According to ωB97M-V/SMD//B3LYP-D4, acid hydrolysis of the Si–O bond in the SiO2 cluster model SiF3-OSi(OH)3 by aqueous H3O⁺ (no explicit water beyond the model, etchant concentration 1 mol·L⁻¹, associative mechanism) (remark: this method missed its lab check; the change with temperature is unreliable; with so few waters the barrier may be far off) has a Gibbs energy barrier at 80 °C (largest rise from the reactants or any minimum reached first) of 116.8 kJ/mol, a log10 of the Eyring rate per bond in s⁻¹ (80 °C, 1 mol/L of etchant) of -4.4, a Gibbs energy barrier at 160 °C (largest rise from the reactants or any minimum reached first) of 126.8 kJ/mol and a log10 of the Eyring rate per bond in s⁻¹ (160 °C, 1 mol/L of etchant) of -2.3.
At the ωB97M-V/SMD//B3LYP-D4 level, the Ge–H bond of GeH2(GeH3)–H, a germanium cluster model, cleaved by water with NH3 assisting, in water (reactants plus 3 explicit H2O, etchant conc. 1 M, direct non-adduct route) (remark: this method missed its lab check; the change with temperature is unreliable; ωB97M-V's barriers for Ge and SiGe are far above those from measured etch rates) shows a Gibbs energy barrier at 80 °C (largest rise from the reactants or any minimum reached first) of 159.2 kJ/mol and a log10 of the Eyring rate per bond in s⁻¹ (80 °C, 1 mol/L of etchant) of -10.7.